DFT results

wurtzite AlN (space group P63mc), Si on Al's site next to a vacancy of Al, charge 0, C1 symmetry, local vibrational mode: the only one, mainly a stretch of N-Si; r2SCAN; normalized kinetic energy distribution (KED) weight in the mode for a neighboring N atom 1.69 Å away from the defect's Si 0.69; KE(defect Si)/KE(mode) 0.22; inclination to the c axis of the motion of the silicon atom in the defect 69 °
monoclinic HfO2 (space group P21/c), Si on Hf's site next to a vacancy of Hf, charge -3, C1 symmetry, local vibrational mode: the 2nd highest of 3, mainly a stretch of O-Si; r2SCAN; normalized kinetic energy distribution (KED) weight in the mode for a neighboring O atom 1.59 Å away from the defect's Si 0.57; KE(defect Si)/KE(mode) 0.21; normalized kinetic energy distribution (KED) weight in the mode for a neighboring O atom 1.58 Å away from the defect's Si 0.19
wurtzite GaN, As-B pair (As$_{N}$–B$_{Ga}$), charge +2, C1 symmetry, local vibrational mode: the 4th highest of 8, mostly of atoms other than the defect's B, in a phonon gap; r2SCAN; normalized kinetic energy distribution (KED) weight in the mode for a neighboring N atom 1.55 Å away from the defect's B 0.40; normalized kinetic energy distribution (KED) weight in the mode for a neighboring N atom 1.53 Å away from the defect's B 0.29; normalized kinetic energy distribution (KED) weight in the mode for a neighboring N atom 1.54 Å away from the defect's B 0.19; KE(defect B)/KE(mode) 0.02
cubic Y$_2$O$_3$ (space group Ia$\bar{3}$, #206), Ge-H pair (Ge$_{Y}$–H$_{i}$), charge +2, C1 symmetry, local vibrational mode: the highest of 3 found about its light atoms, mainly a stretch of O-H; r2SCAN; KE(defect H)/KE(mode) 0.94; normalized kinetic energy distribution (KED) weight in the mode for a neighboring O atom 0.99 Å away from the defect's H 0.06; vibration angle of the defect's H atom from a ⟨111⟩ direction 12 °
zircon-type HfSiO$_4$, Al-Ti pair (Al$_{Si}$–Ti$_{Hf}$), charge -1, Cs symmetry, local vibrational mode: the 2nd highest of 2, in a phonon gap; r2SCAN; normalized kinetic energy distribution (KED) weight in the mode for a neighboring O atom 1.75 Å away from the defect's Al 0.46; normalized kinetic energy distribution (KED) weight in the mode for a neighboring O atom 1.73 Å away from the defect's Al 0.20; KE(defect Al)/KE(mode) 0.19
zinc-blende InP (space group F-43m), Be on In's site next to P on In's site, charge +1, Cs symmetry, local vibrational mode: the 13th highest of 14 found about its light atoms, in a phonon gap; r2SCAN (remark: further local modes may be missing; the cell may be too small); KE(defect P)/KE(mode) 0.22; mode KE fraction on P at 2.27 Å from the defect P (maximum over 2 such atoms) 0.21; kinetic energy distribution (KED) fraction of the mode for P at 2.27 Å from the defect P (lower-share atom of 2) 0.14; fractional contribution to the mode kinetic energy from an In atom in the neighbourhood of the defect 0.06; fraction of the mode's kinetic energy on one P atom 2.29 Å from the defect P atom 0.04; fraction of the mode's kinetic energy on one P atom 2.28 Å from the defect P atom 0.04
α-quartz GeO$_2$ (space group P3$_1$21, #152), Al-H pair (Al$_{Ge}$–H$_{i}$), charge 0, C1 symmetry, local vibrational mode: the 4th highest of 6, in a phonon gap; r2SCAN; normalized kinetic energy distribution (KED) weight in the mode for a neighboring O atom 0.98 Å away from the defect's H 0.51; KE(defect Al)/KE(mode) 0.13; normalized kinetic energy distribution (KED) weight in the mode for a neighboring O atom 1.72 Å away from the defect's Al 0.07; normalized kinetic energy distribution (KED) weight in the mode for a neighboring O atom 1.73 Å away from the defect's Al 0.07; fraction of the mode's kinetic energy on a nearby Ge atom (larger contribution of 2 such atoms) 0.07; KE(defect H)/KE(mode) 0.04
tungstenite (WS$_2$) (space group P6$_3$/mmc, #194), Cl-H pair (Cl$_{S}$–H$_{i}$), 2H polytype, at the measured lattice, charge -1, Cs symmetry, local vibrational mode: the 4th highest of 5, mostly of atoms other than the defect's H, in a phonon gap; r2SCAN; kinetic energy fraction of the mode localized on a Cl neighbor at 2.06 Å from the defect H 0.83